Simulation summary

ωB97X-D3(BJ) predicts that gaseous Mo(OMe)3 (name: trimethoxomolybdenum) has a Mo-O distance (center to ligand) of 1.891 Å and a O-Mo-O angle of 120 degrees.